Simulation summary

DFT (PBE) predicts that GaAlB$_2$N$_4$ (space group No. 6) (remark: doubtful) has an electron effective mass of 0.50 m_e. vdW-DF-cx gives Mg$_2$SiGeO$_6$ (space group No. 146) (remark: doubtful: it includes the strain energy of another functional's geometry) a formation energy of -2.61 eV/atom.